First-principles data

AgCuHgSnS$_{4}$ (I-4) | PET-OMat-S (machine-learned potential) | lowest zone-center optical phonon frequency (negative if imaginary) 33.31 cm⁻¹ | average κ$_{L}$ at 300 K 1.125 W/(m·K) | κ$_{L}$ (⊥ c, 300 K) 1.221 W/(m·K) | lattice contribution to the c-axis thermal conductivity at 300 K 0.932 W/(m·K) | isotopically pure lattice thermal conductivity κ$_{pure}$ at 300 K, averaged over x, y and z 1.128 W/(m·K)
BaPdAu2 (R-3m) | PET-MAD-S 1.6 (machine-learned potential) | lowest zone-center optical phonon frequency (negative if imaginary) 57.40 cm⁻¹
Zn$_{2}$AlNO$_{2}$ (Cmc2$_{1}$) | SevenNet-l3i5 (machine-learned potential) | lowest zone-center optical phonon frequency (negative if imaginary) 109.0 cm⁻¹
NiSi$_{2}$ (Fm-3m), under +2.25% shear between [110] and [001] | optB88-vdW | lowest zone-center optical phonon frequency (negative if imaginary) 275.7 cm⁻¹